Simulation summary

formula & system & theory & remark & result \\
\hline
gaseous Re(OH) & name: hydroxorhenium & ωB97X-D3(BJ) & - & Hirshfeld charge on Re 0.14 e; hydroxo ligand Hirshfeld charge q(OH) -0.14 e; unpaired spin population on rhenium from Hirshfeld analysis 3.83; Hirshfeld spin on the coordinated OH group 0.17 \\
hydroxylated α-quartz SiO$_2$(0001) (9.7 geminal OH/nm²) & C atom (in C12H31N4W; bonded to N and 3 C; one of 2 alike) of reacted W(NtBu)2(NMe2)2 (turned into C12H31N4W (with H from the slab, on O)), coverage 0.70 per nm² & r2SCAN ΔSCF on r2SCAN+rVV10 geometries & not checked against measurements; other products may be lower & core-level C 1s binding-energy shift (relative to C bonded to N and 3 C in gaseous W(NtBu)2(NMe2)2) 0.28 eV; initial-state part of the C 1s shift (relative to C bonded to N and 3 C in gaseous W(NtBu)2(NMe2)2) 0.78 eV; final-state (screening) part of the C 1s shift (relative to C bonded to N and 3 C in gaseous W(NtBu)2(NMe2)2) -0.50 eV \\
an isolated pair of neutral Cu and Pb atoms & lowest electronic state found, relative to the separate atoms & scalar-relativistic ωB97M-V & not checked against measurements & two-body interaction energy at 0.35 Å separation 8324.8 eV; two-body interaction energy at 0.4 Å separation 5711.5 eV; two-body interaction energy at 0.45 Å separation 4043.5 eV; two-body interaction energy at 0.5 Å separation 2907.3 eV; two-body interaction energy at 0.6 Å separation 1534.1 eV; two-body interaction energy at 0.7 Å separation 857.6 eV \\
non-crystalline In–Ga–Zn oxide with [In]:[Ga]:[Zn] = 2:1:2 & O atom (bonded to 2 In, 1 Ga and 1 Zn; 3.00 Å from the defect) at interstitial H (charge -1; as a hydroxyl; nearest metals Ga at 2.3 Å, In at 2.4 Å, Zn at 2.7 Å, In at 2.7 Å and Zn at 2.8 Å) & r²SCAN & not checked against measurements; a learned potential made the glass; it may ionize in a larger cell; metals trap two of the electrons, and in HSE06 such forms are almost never as stable as charge +1; without the cell's charged background, about 0.2 eV higher per unit of positive charge; with the core hole its sign may differ & initial-state ΔBE(O 1s) vs. the O mean in the defect-free film 0.69 eV; initial-state contribution to the O 1s binding energy shift, referenced to the same atom with no defect present 0.10 eV \\